DFT results

PBEsol predicts that the (100) facet of indium bismuthide (InBi) (P4/nmm, no. 129) (d_slab = 7.3 Å) has a specific surface energy of 0.47 J/m2.

SevenNet-l3i5+D3(BJ) (machine-learned potential) predicts that a (100)-oriented MgZnF4 surface (Cmmm, no. 65) (d_slab = 13.4 Å) has a specific surface energy of 0.65 J/m2.

PBEsol gives a (100)-oriented W2MoSi6 surface (C2/m, no. 12) (d_slab = 5.9 Å) (remark: doubtful: it includes the strain energy of another functional's geometry) a specific surface energy of 2.74 J/m2.

r2SCAN predicts that a (100)-oriented ZrGeTe surface (P4/nmm, no. 129) (d_slab = 3.8 Å) has a specific surface energy of 0.78 J/m2.

PBEsol predicts that a (001)-oriented VW2 surface (Fmmm, no. 69) (d_slab = 19.5 Å) has a specific surface energy of 3.29 J/m2.

LDA+U predicts that a (11-20)-oriented wurtzite zinc telluride surface (P63mc, no. 186) (d_slab = 8.7 Å) (remark: doubtful: it includes the strain energy of another functional's geometry) has a specific surface energy of 0.39 J/m2. When ZnTe (F-43m) is measured, the surface energy is 0.56 J/m² ((110) face, fracture energy, fracture experiments).

SevenNet-l3i5 (machine-learned potential) gives the (11-20) surface of SrGaSiH (P3m1) (6.3 Å film) a specific surface energy of 0.69 J/m2.

LDA gives a (11-20)-oriented Ca2Zn2S3Se surface (P3m1, no. 156) (d_slab = 4.2 Å) (remark: doubtful: it includes the strain energy of another functional's geometry) a specific surface energy of 0.32 J/m2.

r2SCAN predicts that the (11-20) surface of Zr2N2S (P63/mmc) (7.1 Å film) (remark: doubtful: it includes the strain energy of another functional's geometry) has a specific surface energy of 1.54 J/m2.

PET-OMat-S (machine-learned potential) predicts that a (11-20)-oriented InGaAsBi surface (R3m, no. 160) (d_slab = 4.4 Å) has a specific surface energy of 0.30 J/m2.

PET-OMAD-S (machine-learned potential) predicts that a (11-20)-oriented Cd2STe surface (R3m, no. 160) (d_slab = 4.4 Å) has a specific surface energy of 0.22 J/m2.

SCAN gives the (110) surface of AlN (F-43m) (4.7 Å film) (remark: doubtful: it includes the strain energy of another functional's geometry) a specific surface energy of 2.60 J/m2.

PBEsol gives a (010)-oriented M'-yttrium tantalate surface (P2/c, no. 13) (d_slab = 16.3 Å) a specific surface energy of 0.75 J/m2.

PBE predicts that a (110)-oriented Cu4Zn surface (I4/m, no. 87) (d_slab = 4.1 Å) has a specific surface energy of 1.56 J/m2.

PBE gives a (100)-oriented Hf3CN2 surface (C2/m, no. 12) (d_slab = 14.6 Å) a specific surface energy of 3.38 J/m2.

MACE-MPA-0 (machine-learned potential) gives a (010)-oriented Hf3CoPd2Ge3 surface (Amm2, no. 38) (d_slab = 11.8 Å) a specific surface energy of 1.95 J/m2.

LDA gives a (001)-oriented B27-titanium monoboride surface (d_slab = 4.6 Å) (remark: doubtful: it includes the strain energy of another functional's geometry) a specific surface energy of 3.57 J/m2.

PBEsol gives a (11-20)-oriented MgZn3O4 surface (P3m1, no. 156) (d_slab = 8.1 Å) a specific surface energy of 1.15 J/m2.

PBEsol gives a (101)-oriented HfTaO4 surface (P4/mmm, no. 123) (d_slab = 5.8 Å) a specific surface energy of 1.07 J/m2.

SevenNet-0 (machine-learned potential) gives a (001)-oriented WMo2 surface (Fmmm, no. 69) (d_slab = 20.0 Å) a specific surface energy of 2.48 J/m2.

PET-MAD-S 1.6 (machine-learned potential) predicts that a (11-20)-oriented InGa2As3 surface (P3m1, no. 156) (d_slab = 4.1 Å) has a specific surface energy of 0.49 J/m2.

LDA predicts that a (0001)-oriented rhombohedral antimony surface (R-3m, no. 166) (d_slab = 7.4 Å) has a specific surface energy of 0.32 J/m2.

PBEsol predicts that a (0001)-oriented C40 tantalum digermanide surface (d_slab = 9.0 Å) has a specific surface energy of 2.04 J/m2.

PBEsol predicts that the (110) surface of LiCdPtSn (F-43m) (4.6 Å film) has a specific surface energy of 0.81 J/m2.

PBEsol gives a (11-20)-oriented GeSiCSn surface (R3m, no. 160) (d_slab = 5.7 Å) (remark: doubtful: it includes the strain energy of another functional's geometry) a specific surface energy of 1.22 J/m2.

LDA gives the (001) surface of Ag (Fm-3m) (10.4 Å film) (remark: doubtful: it includes the strain energy of another functional's geometry) a specific surface energy of 1.24 J/m2. In the lab, Ag (Fm-3m) shows a mean surface energy of 1.12 J/m² (polycrystal).

SCAN gives a (100)-oriented β-lithium gallium oxide surface (d_slab = 8.1 Å) (remark: doubtful: it includes the strain energy of another functional's geometry) a specific surface energy of 1.51 J/m2.

PBE gives a (010)-oriented KLiAu2S2 surface (Amm2, no. 38) (d_slab = 8.8 Å) (remark: doubtful: the cells may differ in a second way, such as a distortion that only some of them made, so their differences needn't come from the stated change) a specific surface energy of 0.05 J/m2.

LDA predicts that a (100)-oriented CsNa3O2 surface (C2/m, no. 12) (d_slab = 20.1 Å) (remark: doubtful: it includes the strain energy of another functional's geometry) has a specific surface energy of 0.35 J/m2.

PBE gives the (100) facet of titanium orthosilicate (TiSiO4) (Pmn21, no. 31) (d_slab = 8.4 Å) (remark: doubtful: it includes the strain energy of another functional's geometry) a specific surface energy of 1.22 J/m2.

PW91 predicts that the (001) facet of zinc diphosphide (ZnP2) (P41212, no. 92) (d_slab = 4.6 Å) (remark: doubtful: it includes the strain energy of another functional's geometry) has a specific surface energy of 0.51 J/m2.

PBEsol gives the (11-20) surface of SrHfSbBi (R3m) (8.5 Å film) a specific surface energy of 0.78 J/m2.